compound; space group; method; density [g/cm³]; mean distance to the nearest neighbour [Å]; lattice constant a [Å]; lattice constant b [Å]; lattice constant c [Å]; β of the conventional cell [°]
ordered In1.5Ga0.5NSb; Cm, no. 8; r2SCAN; 6.383; 2.257; 12.73; 3.958; 7.158; 98.53
MgAsSe2Br; C2/m, no. 12; r2SCAN; 4.408; 2.527; 13.20; 3.802; 10.12; 90.02